Computed values

At the r2SCAN meta-GGA level, orthorhombic S5Sr2TiZn (Cmc21) shows a formation energy from the elements of -1.76 eV/atom. According to r2SCAN meta-GGA, monoclinic PS2Sc4Se (P2/m) has a formation energy from the elements of -1.97 eV/atom.